Simulation summary

At the r²SCAN+rVV10 shifted to the HSE06 gap level, C7H3AgN2O2S in P21/c shows a refractive index at long wavelengths of 2.01, an electronic permittivity of 4.02, a refractive index at 589 nm of 2.09, a birefringence at long wavelengths of 0.557, a birefringence at 589 nm of 0.635 and a Abbe number of 15.
At the r²SCAN shifted to the HSE06 gap level, TiMnIrSi in F-43m shows a refractive index at long wavelengths of 4.25, an electronic permittivity of 18.0, a refractive index at 589 nm of 4.96, an onset of direct absorption at 1 per μm of 2.28 eV, a computed onset above band gap of 0.99 eV and an onset of direct absorption at 10 per μm of 2.60 eV.